Simulation summary

Formula	Space group	Case	Functional	Result
Ti3CN2	P63/mmc	-	r²SCAN	E_f -1.61 eV atom⁻¹
KScSe2	R-3m	-	HSE	calculated min. direct gap 3.10 eV
K₂Au₃TlSb₂	R3m, #160	-	GGA-PBEsol	atomic volume 28.0 Å³/atom
RaBa₃Nb₄O₁₄	P2₁, #4	-	r2SCAN, at 0 K, by one route	P_s 40.2 μC cm⁻²
vacancy-ordered double perovskite potassium hexabromopalladate(IV)	-	-	rev-vdW-DF2	E_f -0.99 eV atom⁻¹
Li₃Sc₃Ge₂As	P6̄2m, #189	-	linear response in PBEsol	EPC constant λ 0.77
Cs₂GeBr₂F₄	I4/mmm, #139	gap: HSE06	the Bethe-Salpeter equation (on r2SCAN's bands, from HSE06's gap)	optical gap (first bright exciton, based on the HSE06 fundamental gap) 4.20 eV
Ti₇Rh₉	C2/m, #12	-	r²SCAN	E_f -0.81 eV atom⁻¹
trirutile-type lithium hexafluorogermanate	-	-	r²SCAN	calculated min. direct gap 7.16 eV
LaRhAsO	P4/nmm, #129	-	r²SCAN	calculated E_g 0.00 eV
sodium auride (NaAu)	R3̄m, #166	-	GGA-PBEsol	atomic volume 21.1 Å³/atom
LiZnP	F-43m	-	r²SCAN	high-frequency dielectric constant ε_∞ 8.74
Cs3BN2	P21/c	-	r2SCAN+rVV10	net spin moment 0.00 Bohr magnetons per atom
Zr₂Zn	I4/mmm, #139	-	GGA-PBEsol	E_f -0.18 eV atom⁻¹
ReOs₃Si₃P	R3, #146	-	r²SCAN	calculated E_g 0.70 eV
Nb₂InSb₃	P4̄m2, #115	-	r²SCAN	E_f -0.17 eV atom⁻¹
PrAgSb₂	P4/nmm, #129	-	a learned potential, quasi-harmonic to first order, on a structure that the potential relaxed and DFT didn't	thermal expansion coefficient along the c axis at 300 K from a machine-learned potential 8.3 ×10⁻⁶ K⁻¹
NaPbSb	P6₃mc, #186	-	r2SCAN+rVV10	E_f -0.23 eV atom⁻¹
Ta3GaB4	Pmmm	-	r²SCAN	E_f -0.56 eV atom⁻¹
CsAuTe	Pmma	-	DD-r2SCANH with spin-orbit coupling	DD-r2SCANH minimum direct gap minus fundamental gap 0.00 eV
Os₂Au₃GaAl₂	P4/mmm, #123	-	GGA-PBEsol	density 15.25 g/cm³; DOS(E_F) 0.40 per eV per atom
MgAl₂B₄	Immm, #71	-	isotropic Eliashberg theory in r2SCAN	r2SCAN superconducting transition temperature from isotropic Eliashberg theory 0.0 K
AgIn2Te3I	Cm	-	r²SCAN	atomic volume 37.5 Å³/atom
Ir2Ga3	P-3m1	-	r2SCAN+rVV10	atomic volume 15.6 Å³/atom
FeNiBeSi2	P3m1	-	r²SCAN	E_f -0.31 eV atom⁻¹
Li₂ZrHgCd₂	P4/mmm, #123	-	anisotropic Eliashberg theory in r2SCAN	T_c (anisotropic Eliashberg, r2SCAN) 0.8 K
sodium tin bromide (NaSnBr₃)	P31c, #159	-	r2SCAN+rVV10	static k value 36.9
Ba₂Be(PO₄)₂	Pc, #7	-	r²SCAN	net spin moment 0.00 Bohr magnetons per atom
RbAsSe₂	P1̄, #2	-	evGW0 from r2SCAN	lowest direct quasiparticle bandgap at the evGW₀ level 2.99 eV
Lu₂RhIr	Amm2, #38	-	r²SCAN	atomic volume 19.8 Å³/atom
ZnSe9	C2	-	r2SCAN+rVV10	net spin moment 0.00 Bohr magnetons per atom
MgCd(SCN)₄	I4̄, #82	-	r²SCAN	density 2.19 g/cm³; decomposition energy ΔE_d (compound minus competing phases) 207 meV per atom; cohesive energy per atom 4.74 eV atom⁻¹